First-principles data

crystal & symmetry & system & functional & remark & energy of substitution [eV] \\
\hline
BaPd$_{2}$Sb$_{2}$ & P4/nmm, tetragonal & Pb$_{Sb}$ defect (4-fold site), 1 of 12 replaced & DFT (r2SCAN) & - & 0.4 \\
Ti$_{2}$PtNiCu$_{2}$Al$_{2}$ & P$\bar{4}$m2, tetragonal & vanadium substitutional on Ti, 1 of 8 replaced & PET-OMat-S (machine-learned potential) & - & 1.1 \\
RhNiAuIn & F$\bar{4}$3m, cubic & Ga$_{Au}$ defect, 1 of 8 replaced & DFT (r2SCAN) & - & -1.4 \\
MgLa$_{2}$CoO$_{6}$ & R$\bar{3}$, rhombohedral & Ir$_{Co}$ defect, 1 of 4 replaced & DFT-PBEsol & - & 0.6 \\
MgSc6SnN8 & P-42m & Si substituting for N (next to 1 Mg and 3 Sc), 1 in 16 & MACE-MPA-0 (machine-learned potential) & - & 5.1 \\
Mg3RhPd2Ga3 & P-62m & Ca substituting for Mg, 1 in 9 & hybrid DFT (HSE06) & - & 0.0 \\
Ni3Sn-type Ti$_{3}$In & - & Ca$_{In}$ defect, 1 of 6 replaced & SevenNet-0 (machine-learned potential) & - & 2.6 \\
Mg3Ag2Al7 & R-3m & Sn substituting for Al (7-fold site), 1 in 28 & hybrid DFT (HSE06) & - & 0.5 \\
V$_{4}$C$_{2}$PS & P$\bar{6}$m2, hexagonal & B$_{C}$ defect, 1 of 8 replaced & optB88-vdW & doubtful: it includes the strain energy of another functional's geometry & 0.1 \\
Ta$_{3}$WS$_{7}$Se & Cm, monoclinic & Sb$_{S}$ defect (site 2 of 7), 1 of 21 replaced & rVV10 & - & 2.5 \\
Pb$_{5}$CdSe$_{3}$Te$_{3}$ & Pmm2, orthorhombic & Sb$_{Pb}$ defect (site 3 of 5), 1 of 10 replaced & DFT (r2SCAN) & - & 1.5 \\
C54 TiSi$_{2}$ & Fddd, orthorhombic & Gd$_{Ti}$ defect, 1 of 12 replaced & hybrid DFT (HSE06) & doubtful: it includes the strain energy of another functional's geometry & 2.9 \\
β-W-type Nb$_{3}$In & - & Zr$_{In}$ defect, 1 of 8 replaced & mBEEF & doubtful: it includes the strain energy of another functional's geometry & 0.0 \\
Ru$_{2}$PtGa$_{4}$ & I4/mmm, tetragonal & Ir$_{Pt}$ defect, 1 of 4 replaced & TM & doubtful: it includes the strain energy of another functional's geometry & 0.1 \\
Cs$_{2}$PdSeTe & Cm, monoclinic & Br$_{Te}$ defect, 1 of 7 replaced & PET-OMat-S (machine-learned potential) & - & -0.5 \\
SeS$_{2}$ & P1, triclinic & Ga$_{Se}$ defect (site 1 of 2), 1 of 12 replaced & PBEsol+D3(BJ) & doubtful: it includes the strain energy of another functional's geometry & 0.2 \\